Simulation summary

Fe4Pd3Pt2 (space group Imm2); r²SCAN (remark: doubtful: the cells may differ in a second way, such as a distortion that only some of them made, so their differences needn't come from the stated change); net magnetic moment: 1.6 μB/atom
monoclinic CaP$_2$N$_4$ (space group Cc, monoclinic), Mo replacing P (Mo$_\text{P}$) (site 2 of 2), 1 in 8; r²SCAN; substitution energy: 2.4 eV
wurtz-stannite CdCu$_2$SiS$_4$; LDA (remark: doubtful: it includes the strain energy of another functional's geometry); formation energy: -0.6 eV/atom
hexagonal vanadium sulfide (VS) (space group P$\bar{6}$m2, hexagonal), In replacing vanadium (In$_\text{V}$), 1 in 18; r²SCAN; lattice constant a: 3.175 Å; lattice constant c: 3.107 Å; mean distance from the doped site to its 6 nearest neighbours: 2.542 Å; change in volume per atom: 3.349 %
nickel selenide (NiSe$_2$), atomically thin sheet; LDA; ionization energy: 5.2 eV
monoclinic TeSe$_3$O$_8$ (space group Pm, monoclinic); RS-DDH; calculated band gap: 5.5 eV
monoclinic intermetallic Ag$_6$Cu$_3$Al$_2$Sn$_4$ (space group C2/m, monoclinic); rVV10 (remark: doubtful: the cell and its end members may not have kept one structure); energy of mixing from Ag2CuSn2 and Ag2CuAl2 in the I4/mmm structure: 34.67 meV/atom
tetragonal magnesium molybdenum silicide (MgMo$_2$Si$_2$) (space group P4/mbm, tetragonal), Ti replacing Mo (Ti$_\text{Mo}$), 1 in 12; HSE06; substitution energy: -0.2 eV
Pd2Ni2Zn3 (space group R-3m), (100) surface, 10.0 Å film; PBEsol+DMFT; largest lasting moment of a d shell in the paramagnet: 0.444 μB; largest instantaneous moment of a d shell: 0.966 μB; mass enhancement of the quasiparticles: 1.691
rhombohedral La$_2$TeH$_4$ (space group R$\bar{3}$m, rhombohedral); PBEsol; bulk modulus: 69 GPa
CoPS (space group P21/c), (010) surface, 10.7 Å film; PBEsol; surface energy: 1.7 J/m2
MgAgZn2 (space group I-4m2), neutral Zn vacancy (site 1 of 2), 32-atom cell; r²SCAN+SOC (remark: doubtful); density of states within about 0.4 eV of the Fermi level: 0.248 states/eV per atom